First-principles data

At the HSE12s level, Ni$_2$In (space group Fd$\bar{3}$m) shows a calculated band gap of 0.00 eV.
According to TPSS, Mg$_2$Ge$_3$ (space group Pnnm) has a calculated band gap of 0.00 eV.
At the LDA level, PtAg$_8$ (space group I4/mmm) shows a calculated band gap of 0.00 eV.
At the HSE06 level, MoOBr2I2 (space group C2/m) (+1.5% biaxial strain in the (001) plane) shows a calculated band gap of 0.00 eV.